PET-OMAD-S (machine-learned potential) gives C3PbSi3Sn (Pm) (in the unit cell of GeSi3C3Sn) (remark: without LO-TO splitting) a highest optical phonon frequency at Γ of 862 cm^-1.
AM05 predicts that ilmenite-type CdO3Sn (remark: doubtful) has a relative permittivity ε_r (electronic contribution, averaged over directions) of 4.814 and an orientationally averaged refractive index in the long-wavelength limit of 2.194.
PBEsol gives FeNaO3 (R-3c) (remark: not the ground state) a total magnetic moment per atom of 0.00 μB/atom.
PET-OMat-S (machine-learned potential) gives AuIn5S4Se4 (P-42m) a stiffness matrix element C44 of 13.66 GPa, a Poisson's ratio (Voigt–Reuss–Hill average) of 0.289, a longitudinal wave velocity of the polycrystalline aggregate of 2.906 km s⁻¹, a transverse elastic wave velocity in the polycrystal of 1.583 km s⁻¹ and a Θ_D (elastic) of 172.2 K.